With PBEsol + non-self-consistent spin-orbit coupling on rescaled r²SCAN geometries, we obtain for a free-standing 1.1 nm thick (111) film of OsSi (Pm-3m) (13 atomic layers, both faces Si-terminated) a density of states at the Fermi level of 0.353 states/(eV atom). Calculations on a free-standing 1.02 nm diameter [100] nanowire of TiSi (Pnma) (36 atoms per repeat, as Ti18Si18) with RPBE on rescaled r²SCAN geometries (remark: functionals differ widely on its moments) yield a density of states at the Fermi level of 0.584 states/(eV atom). With DFT-PBEsol, we obtain for tantalum atoms randomly occupying tungsten lattice sites in CW (P-6m2) (2.9 per 100 lattice sites, or 6% of the W sites) a density of states at the Fermi level of 0.20 states/(eV atom). With PBEsol + non-self-consistent spin-orbit coupling on rescaled r²SCAN geometries, we obtain for a suspended (110)-oriented film, 4.09 nm in thickness, of Si2W (I4/mmm) (18 atomic layers) a density of states at the Fermi level of 0.209 states/(eV atom). With DFT-PBEsol, we obtain for a suspended (111)-oriented film, 0.68 nm in thickness, of Pt (Fm-3m) (3 atomic layers, with 7.5 Cl atoms/nm² adsorbed in an ordered layer on the top face) a DOS at E_F per conductor atom of 1.62 states/(eV atom). With PBEsol + non-self-consistent spin-orbit coupling on rescaled r²SCAN geometries, we obtain for a free-standing 0.85 nm thick (110) film of AuAl2 (Fm-3m) (4 atomic layers) a density of states at the Fermi level of 0.454 states/(eV atom). With LDA on PBEsol geometries, we obtain for tantalum atoms randomly occupying aluminum lattice sites in AlNi (Pm-3m) (6.1 per 100 lattice sites, or 12% of the Al sites, begun with parallel moments) a density of states at the Fermi level of 0.44 states/(eV atom). With DFT-r2SCAN, we obtain for a suspended (0001)-oriented film, 0.72 nm in thickness, of NTa (P-6m2) (5 atomic layers, both faces Ta-terminated, with 6.7 H atoms/nm² adsorbed in an ordered layer on the top face) (remark: magnetic here, unlike the bulk, perhaps spuriously; functionals differ widely on its moments; not relaxed again in its lowest spin state; another spin state competes) a DOS at E_F per conductor atom of 0.329 states/(eV atom). With LDA on PBEsol geometries, we obtain for randomly placed Ge atoms on Ir sites in Ir (Fm-3m) (12.0 per 100 lattice sites) a density of states at the Fermi level of 0.86 states/(eV atom). Calculations on magnesium atoms randomly occupying copper lattice sites in Cu (Fm-3m) (25.0 per 100 lattice sites) with DFT-PBEsol (remark: the lattice partly rebuilt itself on relaxing; a cell changed shape, which a film might not allow) yield a density of states at the Fermi level of 0.32 states/(eV atom). With PBEsol on rescaled r²SCAN geometries, we obtain for a free-standing 0.22 nm thick (100) film of TaC (Fm-3m) (1 atomic layer) a density of states at the Fermi level of 0.600 states/(eV atom). Calculations on randomly placed Ti atoms on Al sites in RhAl (Pm-3m) (6.1 per 100 lattice sites, or 12% of the Al sites) with DFT-PBEsol yield a density of states at the Fermi level of 0.39 states/(eV atom). With r²SCAN on PBEsol geometries, we obtain for randomly placed Mo atoms on Si sites in MoSi2 (I4/mmm) (3.2 per 100 lattice sites, or 5% of the Si sites, begun with parallel moments) (remark: this functional tends to overestimate metals' moments; relaxed without spin) a density of states at the Fermi level of 0.20 states/(eV atom). With r²SCAN on PBEsol geometries, we obtain for antisite mixing between the sublattices of Al3Zr4 (P6/mmm) (long-range order parameter 0.75, where 1 is ordered and 0 random) a density of states at the Fermi level of 0.68 states/(eV atom) and a total energy per atom referenced to the perfect lattice of 0.154 eV per atom. Calculations on a random distribution of aluminum vacancies in AlY (Cmcm) (6.2 per 100 lattice sites, or 12% of the Al sites) with LDA on PBEsol geometries (remark: even the perfect host changes shape in PBEsol, so it may not keep this structure; many defects may have changed form on relaxing; a cell changed shape, which a film might not allow; not fully relaxed) yield a density of states at the Fermi level of 1.0 states/(eV atom). With PBEsol on rescaled r²SCAN geometries, we obtain for a suspended 2.04 nm diameter [100]-oriented nanowire of Ta (Im-3m) (60 atoms per repeat) a density of states at the Fermi level of 1.24 states/(eV atom).